DFT results

With r2SCAN+rVV10, we obtain for Rh grown pseudomorphically on Fe(110) (remark: this method missed its lab check on wetting) an energy change per atom on transferring metal from its unstrained bulk to monolayer 1 (negative when it wets) of -0.10 eV, an energy per atom to add ML 2, referenced to strain-free bulk metal of 0.59 eV, an energy per atom to add ML 3, referenced to strain-free bulk metal of 0.39 eV, a Δγ for the first monolayer, bulk-metal reference of -0.28 J/m2, a binding energy per atom of the first monolayer relative to free atoms (positive = bound) of 5.89 eV and a burial energy per atom of the first monolayer, below the substrate's top layer of 0.24 eV.
Calculations on Ta grown pseudomorphically on Au(100) with RPBE (remark: the same calculation in r2SCAN+rVV10 missed its lab check on wetting) yield an energy change per atom on transferring metal from its unstrained bulk to monolayer 1 (negative when it wets) of 1.27 eV, a Δγ for the first monolayer, bulk-metal reference of 2.31 J/m2, a binding energy per atom of the first monolayer relative to free atoms (positive = bound) of 6.20 eV and a burial energy per atom of the first monolayer, below the substrate's top layer of -1.43 eV.